ZnSe, Mg<sub>Zn</sub> | HSE06 | Mg–Se nearest-neighbour bond length for charge 0 2.51 Å | off-center displacement of Mg (charge state 0) 0.01 Å
cristobalite-like GeSe<sub>2</sub> (I-42d), Mg<sub>i</sub> | r2SCAN+rVV10 | Mg–Se nearest-neighbour bond length for charge +2 2.60 Å | Mg–Se nearest-neighbour bond length for charge 0 2.53 Å